With r²SCAN, we obtain for ReWO6 (No. 123) a ρ of 7.22 g cm⁻³, an E_compound − E_competing phases of 30 meV/atom, a cohesion energy of 6.08 eV per atom and a total DOS at the Fermi energy of 0.17 per eV per atom.